DFT results

| formula | symmetry | system | method | remark | substitutional energy [eV] |
|---|---|---|---|---|---|
| B2 PdCu | Pm-3m, No. 221 | point defect Au_Pd, 1 out of 16 | hybrid DFT (HSE06) | - | -0.08 |
| MgZn5SeTe5 | P1, No. 1 | point defect Ga_Zn (site 1 of 5), 1 out of 10 | DFT (LDA) | doubtful: it includes the strain energy of another functional's geometry | 0.71 |
| Ni4GeSi | P4mm, No. 99 | point defect Fe_Ni (12-fold site), 1 out of 16 | DFT-PBEsol | - | 0.78 |
| Hf3Si2 | P4/mbm, No. 127 | point defect Sb_Si, 1 out of 12 | DFT (r2SCAN) | - | 1.08 |